First-principles data

YCrGeO5 (Pbam); r²SCAN+U; energy of formation -2.78 eV per atom
RbNbO3 (P4mm); HSEsol; energy of formation -2.60 eV per atom
Hf6PtC4 (C2/m); HSE06; energy of formation -0.86 eV per atom
SnO(SeO4) (C2/c); r²SCAN+rVV10; energy of formation -1.11 eV per atom
SrAu5Zn (I-4m2); r2SCAN; energy of formation -0.45 eV per atom
Pb2O3 (P2_1/c); PBEsol; energy of formation -1.00 eV per atom [observed: formation enthalpy -491.7 kJ/mol (298 K)]
K2BeF4 (Pnma); r²SCAN+rVV10; energy of formation -3.36 eV per atom
Y3Te4 (Pbam); r2SCAN; energy of formation -1.66 eV per atom